[r2SCAN meta-GGA] amorphous Ga-Zn mixed oxide with a molar Ga-to-Zn ratio of 1:2, O atom (bonded to 2 Ga; 3.88 Å from the defect) at interstitial H (charge -1; as a hydroxyl; nearest metals Zn at 2.5 Å, Zn at 2.7 Å, Zn at 2.8 Å, Ga at 2.9 Å and Ga at 3.0 Å) (remark: not checked against measurements; a learned potential made the glass; it may ionize in a larger cell; metals trap two of the electrons, and in HSE06 such forms are almost never as stable as charge +1; without the cell's charged background, about 0.2 eV higher per unit of positive charge; with the core hole its sign may differ): initial-state O 1s binding-energy shift (relative to its element's mean in the defect-free film) = -0.88 eV, initial-state O 1s binding-energy shift (relative to the same atom without the defect) = 0.01 eV
[a mean-field microkinetic model on RPBE//rev-vdW-DF2 (worse than guessing on published processes)] Ir deposition on an Ir(111) substrate by thermal ALD with sequential exposures to Ir(C5H7O2)(CO)2 and B2H6, doses: 10 Pa for 2 s then 100 Pa for 10 s, with 5 s purges, acac: acetylacetonate (remark: this model missed its lab check; the model has no sink for the precursor's carbon, so any that stays limits growth; saturation is unsure, as dense layers rebuild the surface; no growth of Ir, with solid B favoured; that may be false, as this functional puts deposition too far uphill): net Ir growth per cycle (100 °C) = 0.00 atoms/nm², net Ir growth per cycle (200 °C) = 0.00 atoms/nm², net Ir growth per cycle (300 °C) = 0.00 atoms/nm², net Ir growth per cycle (400 °C) = 0.00 atoms/nm²